Relaxed structures from a DFT study of gaseous Cr(CO)4(PH3); name: tetracarbonyl(phosphine)chromium

They can include metastable forms and fragments. An ion may have rearranged or come apart. Learned potentials proposed many of the starting structures.

The neutral form of Cr(CO)4(PH3) (4 C, 1 Cr, 3 H, 4 O and 1 P atoms, singlet), relaxed in ωB97X-D3(BJ):
13
pbc="F F F"
Cr 0.075 0.53 0.306
C 1.839 0.661 -0.391
O 2.872 0.735 -0.879
C -0.564 0.362 -1.405
O -0.967 0.246 -2.478
C -1.705 0.38 0.957
O -2.8 0.284 1.278
C -0.103 2.397 0.223
O -0.23 3.533 0.123
P 0.337 -1.76 0.519
H -0.788 -2.604 0.391
H 0.838 -2.316 1.721
H 1.195 -2.448 -0.365

The cation of Cr(CO)4(PH3) (4 C, 1 Cr, 3 H, 4 O and 1 P atoms, charge +1, quartet), relaxed in ωB97X-D3(BJ):
13
pbc="F F F"
Cr -0.351 0.602 0.068
C -1.103 0.703 -1.809
O -1.509 0.732 -2.86
C 0.101 1.019 1.994
O 0.364 1.232 3.07
C -2.127 -0.134 0.696
O -3.109 -0.563 1.047
C 1.137 1.848 -0.507
O 1.984 2.519 -0.83
P 0.906 -1.564 -0.17
H 2.311 -1.505 -0.238
H 0.753 -2.53 0.843
H 0.642 -2.358 -1.303

The anion of Cr(CO)4(PH3) (4 C, 1 Cr, 3 H, 4 O and 1 P atoms, charge -1, doublet), relaxed in ωB97X-D3(BJ):
13
pbc="F F F"
Cr 0.049 0.516 0.208
C 1.887 0.566 -0.119
O 3.029 0.585 -0.353
C -0.529 0.451 -1.5
O -0.905 0.42 -2.609
C -1.603 0.414 1.074
O -2.648 0.337 1.585
C -0.02 2.363 0.244
O -0.077 3.525 0.224
P 0.179 -1.732 0.307
H -0.977 -2.529 0.09
H 0.606 -2.473 1.448
H 1.01 -2.444 -0.599

The neutral form of Cr(CO)3(PH3) (3 C, 1 Cr, 3 H, 3 O and 1 P atoms, singlet), relaxed in ωB97X-D3(BJ):
11
pbc="F F F"
Cr 0.375 -0.697 -0.397
C -0.359 -2.307 -0.991
O -0.897 -3.263 -1.322
C -1.035 0.175 -1.141
O -1.944 0.728 -1.584
C -0.58 -0.871 1.139
O -1.208 -0.96 2.101
P 1.259 1.329 0.361
H 2.241 1.409 1.374
H 1.842 2.285 -0.5
H 0.306 2.172 0.958

The cation of Cr(CO)3(PH3) (3 C, 1 Cr, 3 H, 3 O and 1 P atoms, charge +1, sextet), relaxed in ωB97X-D3(BJ):
11
pbc="F F F"
Cr -0.504 -0.305 0.202
C -0.122 -2.431 0.08
O 0.086 -3.53 0.013
C -0.899 0.267 2.251
O -1.099 0.568 3.312
C -2.185 0.236 -1.048
O -3.051 0.523 -1.699
P 1.538 0.924 -0.615
H 2.174 1.819 0.261
H 1.409 1.758 -1.738
H 2.652 0.17 -1.019

The anion of Cr(CO)3(PH3) (3 C, 1 Cr, 3 H, 3 O and 1 P atoms, charge -1, doublet), relaxed in ωB97X-D3(BJ):
11
pbc="F F F"
Cr 0.221 -0.76 -0.101
C -0.432 -2.412 -0.61
O -0.979 -3.379 -0.957
C -0.557 0.074 -1.492
O -1.069 0.621 -2.39
C -1.243 -0.334 0.851
O -2.2 -0.055 1.465
P 1.333 1.08 0.605
H 0.694 2.343 0.469
H 1.632 1.245 1.984
H 2.6 1.578 0.176
